With PBE-D3, we obtain for HF/trifluoroacetic acid at 200 °C and 5000 Pa (remark: the pressure is the additive's, beside 1,000 Pa of HF) a nitride-surface TS energy for the helper-assisted pathway of -0.64 eV, a nitride etch rate via the additive pathway normalized to the total nitride etch rate of 0.97, a log10 of the nitride etch rate in nm/min of 0.97 and a log10 of the nitride selectivity of 5.35. With B3LYP-D3(BJ), we obtain for HF in the presence of O=C(O)C(Cl)(Cl)Cl at 500 Pa and 210 °C (remark: the pressure is the additive's, beside 1,000 Pa of HF) a nitride-surface TS energy for the helper-assisted pathway of -0.45 eV and an E(TS) on oxide with the co-reactant of 0.22 eV. Calculations on HF in the presence of O=C(O)CC(F)(F)F at 15000 Pa and 230 °C with B3LYP-D3(BJ) (remark: the pressure is the additive's, beside 1,000 Pa of HF) yield a nitride-surface TS energy for the helper-assisted pathway of -0.40 eV and an E(TS) on oxide with the co-reactant of 0.20 eV. With B3LYP-D3(BJ), we obtain for HF in the presence of O=C(O)C₁(F)CC₁ at 10000 Pa and 200 °C (remark: the pressure is the additive's, beside 1,000 Pa of HF) a nitride-surface TS energy for the helper-assisted pathway of -0.39 eV.